Computed values

Formula  Symmetry  Functional  Remark  E_mix (ref. VTe2 and VSe2, both P-3m1) [meV/atom]
VTeSe  P2/m, No. 10  LDA  doubtful: it includes the strain energy of another functional's geometry  5.286